r²SCAN on r²SCAN+rVV10 geometries gives an O atom (in C5HF6O2, which has no bond to the surface; bonded to C; accepting an H bond from O; one of 2 alike) of reacted hexafluoroacetylacetone (enol) (split into C5HF6O2 (with no bond to the surface) and H (on N)) on amorphous Si2N2O with 1.7 NH2, 3.4 OH and 3.4 NH per nm² (θ = 0.85 nm⁻²) (remark: one small patch, and a learned potential made the glass; the surface is metastable, as it has a lower form; other products may be lower) a Bader charge of O (ground state) of -1.20 e, a Bader charge of O (with the core hole, counting its charge) of -0.72 e, an adsorbate's gain of Bader electrons with the core hole (which overstates the charge transfer) of 0.09 and a range of the initial-state O 1s shifts over the like atoms (highest less lowest) of 0.16 eV.

r²SCAN on r²SCAN+rVV10 geometries gives a surface O atom (bonded to Ti; accepting an H bond from N, accepting 2 H bonds from O; 0.2 Å below the adsorbate-free surface's top heavy atom) beside reacted NH3 (turned into NH4 (with H from the slab, with no bond to the surface)) on hydroxylated anatase TiO2(001), with 4.7 terminal OH per nm² (coverage 0.78 per nm²) (remark: the real surface's full reconstruction is left out; other products may be lower) a Bader charge of O (ground state) of -1.11 e and a Bader charge of O (with the core hole, counting its charge) of -0.70 e.

r²SCAN on r²SCAN+rVV10 geometries predicts that a surface O atom (bonded to 3 Zr, and to Zr of the adsorbate; 0.8 Å below the adsorbate-free surface's top heavy atom) beside the adsorbed product of the step O-H* + ZrCp(NMe2)3 → O-Zr(C5H5)(NMe2)2* + HNMe2 on hydroxylated monoclinic ZrO2 (-111) facet with 4.5 μ-OH groups per nm² (θ = 0.75 nm⁻²) (remark: the product may have lower forms) has a Bader charge of O (ground state) of -1.36 e and a Bader charge of O (with the core hole, counting its charge) of -0.84 e.

r²SCAN on r²SCAN+rVV10 geometries predicts that a surface O atom (bonded to 5 La; 2.0 Å below the adsorbate-free surface's top heavy atom) beside the adsorbed product of the step HfCl4 → HfCl3* + Cl* on La2O3(0001) (hexagonal phase, clean surface) (θ = 0.83 nm⁻²) (remark: the product may have lower forms) has a Bader charge of O (ground state) of -1.37 e.

r²SCAN on r²SCAN+rVV10 geometries gives an O atom (in OH; bonded to H, and to Ir of the surface) of reacted EtCOOH (split into C3H5O (on Ir and O) and OH (on Ir)) on Ir(111) with a quarter monolayer of O adsorbed at fcc hollows in a (2×2) pattern (θ = 0.98 nm⁻²) (remark: other products may be lower) a Bader charge of O (ground state) of -1.04 e, a Bader charge of O (with the core hole, counting its charge) of -0.75 e and an adsorbate's gain of Bader electrons with the core hole (which overstates the charge transfer) of 0.57.

r²SCAN on r²SCAN+rVV10 geometries predicts that a surface O atom (bonded to Si, and to Hf of the adsorbate; 0.4 Å below the adsorbate-free surface's top heavy atom) beside the adsorbed product of the step O-HfCl3* + MeNH2 → O-HfCl2(NHMe)* + HCl (earlier: HfCl4 binds at O-H and loses Cl as HCl) on low-cristobalite SiO2 (101) facet terminated by single silanols at 4.9/nm² (θ = 0.61 nm⁻²) (remark: the product may have lower forms) has a Bader charge of O (ground state) of -1.45 e and a Bader charge of O (with the core hole, counting its charge) of -0.83 e.

r²SCAN on r²SCAN+rVV10 geometries gives a surface O atom (bonded to 3 Ru, and to Hf of the adsorbate; 0.1 Å above the adsorbate-free surface's top heavy atom) beside intact adsorbed HfF4 on 0.25 ML O(hcp)/Ru(0001)-(2×2) (θ = 0.99 nm⁻²) a Bader charge of O (ground state) of -1.04 e and a Bader charge of O (with the core hole, counting its charge) of -0.73 e.

r²SCAN on r²SCAN+rVV10 geometries gives a surface O atom (bonded to H and Ta; 0.3 Å below the surface's top heavy atom) of a-Ta2O5 with OH coverage of 4.7 nm⁻² (remark: one small patch, and a learned potential made the glass; the surface is metastable, as it has a lower form) a Bader charge of O (ground state) of -1.22 e and a Bader charge of O (with the core hole, counting its charge) of -0.72 e.

DFT-r2SCAN gives a nearest-neighbor V(Sn)–Sb(Sn) pair in rutile SnO2 (charge state -3) a Bader charge of O (mean over 2 atoms 1.4 Å from the defect's centre) of -1.24 e, a Bader charge of O (mean over 2 atoms 2.6 Å from the defect's centre, the lower in value of 2 sorts there) of -1.30 e, a Bader charge of O (mean over 2 atoms 2.6 Å from the defect's centre, the higher in value of 2 sorts there) of -1.17 e, a Bader charge of Sn (one atom 3.3 Å from the defect's centre) of 2.57 e, a Bader charge of O (mean over 2 atoms 3.4 Å from the defect's centre) of -1.29 e and a Bader charge of O (mean over 2 atoms 3.6 Å from the defect's centre) of -1.24 e.

DFT-r2SCAN predicts that S(O) in beta-Ga2O3 (net charge +2, at the O lattice position having 3 Ga atoms 1.84 to 1.94 Å away) has a Bader charge of O (one atom 2.9 Å from the defect's centre) of -1.29 e, a Bader charge of O (mean over 3 atoms 3.0 Å from the defect's centre) of -1.29 e, a Bader charge of Ga (one atom 3.1 Å from the defect's centre, the lower in value of 2 sorts there) of 1.92 e, a Bader charge of Ga (one atom 3.1 Å from the defect's centre, the higher in value of 2 sorts there) of 2.00 e, a Bader charge of O (one atom 3.1 Å from the defect's centre) of -1.28 e and a Bader charge of O (one atom 3.2 Å from the defect's centre) of -1.28 e.

DFT-r2SCAN predicts that an O atom (bonded to 1 Ti at 1.96 Å and 2 Hf at 2.14 to 2.17 Å; 2.8 Å from the defect's centre; 1.9 Å into the monoclinic HfO2(010) from the electrode's outer plane) at an N vacancy (in the electrode's outer plane) in a stack of stack of HfO2 (monoclinic, (010) orientation) between TiN(001) electrodes with its oxygen content raised by 7.5 atoms/nm² (remark: one small model of the interface; includes a wider rearrangement of the stack; atoms move off their sites) has a Bader charge of O (ground state) of -1.32 e and a gain of electrons on the atom with a core hole (in the bands within about 1 eV of the Fermi level) of 0.00.

DFT-r2SCAN predicts that an O atom (bonded to 2 Si at 1.70 Å and 1 Ta at 2.72 Å; 2.6 Å into the amorphous SiO2 from the electrode's outer plane) in a stack of amorphous SiO2 between TaN(001) electrodes with 4.0 more O per nm² (remark: one small model of the interface) has a Bader charge of O (ground state) of -1.67 e and a gain of electrons on the atom with a core hole (in the bands within about 1 eV of the Fermi level) of 0.00.

r²SCAN on r²SCAN+rVV10 geometries gives an O atom (bonded to C) of intact adsorbed CO on bare NiSi(010), in the setting Pnma, whose b is the shortest axis (coverage 0.89 per nm²) (remark: the thin slab distorts; the surface is metastable, as it has a lower form) a Bader charge of O (ground state) of -1.14 e, a Bader charge of O (with the core hole, counting its charge) of -0.72 e and an adsorbate's gain of Bader electrons with the core hole (which overstates the charge transfer) of 0.90.

r²SCAN on r²SCAN+rVV10 geometries predicts that a surface O atom (bonded to H and Zn; accepting an H bond from O; 0.6 Å above the adsorbate-free surface's top heavy atom) beside the adsorbed product of the step O-H* + HfCl4 → O-HfCl3* + HCl on hydroxylated (0001) surface of wurtzite ZnO with 5.6 bridging OH groups per nm² (θ = 0.92 nm⁻²) (remark: the slab has an unscreened polarization field; the product may have lower forms) has a Bader charge of O (ground state) of -1.26 e and a Bader charge of O (with the core hole, counting its charge) of -0.77 e.

DFT-r2SCAN gives O trapped at a vacancy of Ti in Ti2N (space group P4_2/mnm) (O with 5 Ti and 2 N neighbors) a Bader charge of O of -1.33 e and a Bader volume of O of 10.7 Å³.

r²SCAN on r²SCAN+rVV10 geometries gives a surface O atom (bonded to Ga, Zn and In; 2.1 Å below the surface's top heavy atom) of clean amorphous InGaZnO4 (remark: one small patch, and a learned potential made the glass) a Bader charge of O (ground state) of -1.25 e and a Bader charge of O (with the core hole, counting its charge) of -0.77 e.

DFT-r2SCAN predicts that a nearest-neighbor F(O)–C(Al) pair in α-Al2O3 (charge state +2) has a Bader charge of O (mean over 2 atoms 1.6 Å from the defect's centre) of -1.38 e, a Bader charge of Al (one atom 2.2 Å from the defect's centre) of 2.52 e, a Bader charge of O (one atom 2.3 Å from the defect's centre) of -1.64 e, a Bader charge of O (one atom 2.4 Å from the defect's centre, the lower in value of 2 sorts there) of -1.64 e, a Bader charge of O (one atom 2.4 Å from the defect's centre, the higher in value of 2 sorts there) of -1.38 e and a Bader charge of Al (one atom 2.5 Å from the defect's centre) of 2.52 e.

r²SCAN on r²SCAN+rVV10 geometries gives a surface O atom (bonded to 3 Hf; 0.5 Å below the surface's top heavy atom; one of 6 alike) of bare monoclinic HfO2(-111) a Bader charge of O (ground state) of -1.32 e, a Bader charge of O (with the core hole, counting its charge) of -0.79 e and a range of the initial-state O 1s shifts over the like atoms (highest less lowest) of 0.06 eV.

r²SCAN on r²SCAN+rVV10 geometries predicts that an O atom (in C4H8O; bonded to C, and to Si of the surface) of reacted butanal (inserted into a surface Si-Si bond) on Si(100)-(2×1):Cl with Cl–Si–Si–Cl dimers (θ = 0.85 nm⁻²) (remark: other products may be lower) has a Bader charge of O (ground state) of -1.38 e, a Bader charge of O (with the core hole, counting its charge) of -0.82 e and an adsorbate's gain of Bader electrons with the core hole (which overstates the charge transfer) of 0.32.

r²SCAN on r²SCAN+rVV10 geometries predicts that an O atom (bonded to C, and to 2 Mo of the surface; one of 2 alike) of intact adsorbed W(CO)6 on pristine Mo(110) (θ = 0.89 nm⁻²) (remark: partly dissociated, with a bond stretched by over 18%) has a Bader charge of O (ground state) of -1.13 e, a Bader charge of O (with the core hole, counting its charge) of -0.76 e and an adsorbate's gain of Bader electrons with the core hole (which overstates the charge transfer) of 0.81.

r²SCAN on r²SCAN+rVV10 geometries predicts that a surface O atom (bonded to 5 Mg, and to Zn of the adsorbate; 0.1 Å above the adsorbate-free surface's top heavy atom) beside intact adsorbed ZnEt2 on bare MgO (100) substrate (θ = 0.71 nm⁻²) has a Bader charge of O (ground state) of -1.61 e and a Bader charge of O (with the core hole, counting its charge) of -0.94 e.

DFT-r2SCAN predicts that an O atom (bonded to 3 Ti at 2.03 to 2.64 Å and 2 Hf at 2.14 to 2.27 Å; 2.3 Å from the defect's centre; 1.5 Å into the orthorhombic Hf0.5Zr0.5O2 from the electrode's outer plane that the polarization points towards) at F on O's site (2.0 Å into the orthorhombic Hf0.5Zr0.5O2 from the electrode's outer plane that the polarization points towards) in a stack of orthorhombic Hf0.5Zr0.5O2 between TiN(111) electrodes with 5.6 more O per nm² (remark: one small model of the interface; the oxide has a head-to-head domain wall) has a Bader charge of O (ground state) of -1.40 e and a gain of electrons on the atom with a core hole (in the bands within about 1 eV of the Fermi level) of -0.01.

DFT-r2SCAN gives interstitial O at the intrinsic stacking fault on (111) in Rh (space group Fm-3m) a Bader charge of O (on the lowest site in the fault) of -0.87 e, a distance from O to its nearest atom (on the lowest site in the fault) of 1.916 Å, a Bader charge of O (far from the fault) of -0.87 e, a distance from O to its nearest atom (far from the fault) of 1.911 Å and a relaxation volume (far from the fault) of 11.9 Å³.

r²SCAN on r²SCAN+rVV10 geometries predicts that an O atom (in H3O4Ru; bonded to H and Ru, and to Si of the surface; O-Ru 2.25 Å, O-surface Si 1.70 Å) of reacted RuO4 (split into ORu (on C and Si) and 3 × OH (with H from the slab, on Si)) on hydrogen-terminated 4H-SiC(0001) with a single Si–H bond on every outermost Si atom (θ = 1.02 nm⁻²) (remark: other products may be lower) has a Bader charge of O (ground state) of -1.41 e, a Bader charge of O (with the core hole, counting its charge) of -1.04 e and an adsorbate's gain of Bader electrons with the core hole (which overstates the charge transfer) of 0.22.

DFT-r2SCAN gives an O atom (bonded to 2 Zr at 1.94 to 2.10 Å with an angle of 112°; 4.4 Å into the monoclinic ZrO2(010) from the electrode's outer plane) in a stack of TiN(001)–monoclinic ZrO2(010)–TiN(001) sandwich structure (remark: one small model of the interface; the stack has a lower, rebuilt form; the stack's own moments are left out) a Bader charge of O (ground state) of -1.27 e.

DFT-r2SCAN gives an O atom (bonded to 4 Hf at 2.18 to 2.25 Å; 4.1 Å into the amorphous HfO2 from the electrode's outer plane) in a stack of a-HfO2 with W(110) top and bottom electrodes (remark: one small model of the interface; the stack has a lower, rebuilt form) a Bader charge of O (ground state) of -1.36 e and a gain of electrons on the atom with a core hole (in the bands within about 1 eV of the Fermi level) of 0.00.

DFT-r2SCAN gives Ga on In's site next to interstitial H in bixbyite In2O3 (space group Ia-3) (charge +1, on the In site with 6 O at 2.13 to 2.23 Å) a Bader charge of O (one atom 3.2 Å from the defect's centre) of -1.28 e, a Bader charge of O (mean over 2 atoms 3.3 Å from the defect's centre) of -1.30 e, a Bader charge of O (mean over 2 atoms 3.7 Å from the defect's centre) of -1.29 e, a Bader charge of In (one atom 3.8 Å from the defect's centre) of 1.94 e, a Bader charge of O (one atom 3.8 Å from the defect's centre) of -1.30 e and a Bader charge of In (mean over 2 atoms 4.5 Å from the defect's centre) of 1.94 e.

DFT-r2SCAN gives the O-O pair (interstitial O) in CuAl2 (space group I4/mcm) (θ phase, 96-site supercell, O–O distance 4.83 Å, no common host neighbours, each O coordinated by 4 Al) (remark: leaves out electrons at density maxima between the atoms) a Bader charge of O of -1.83 e.

r²SCAN on r²SCAN+rVV10 geometries predicts that an O atom (bonded to C and Si, and to Al of the surface) of intact adsorbed SiMe3(OMe) on bare NiAl(110) (coverage 1.08 per nm²) (remark: the hole is probably overscreened in this small cell) has a Bader charge of O (with the core hole, counting its charge) of -0.88 e and an adsorbate's gain of Bader electrons with the core hole (which overstates the charge transfer) of 0.30.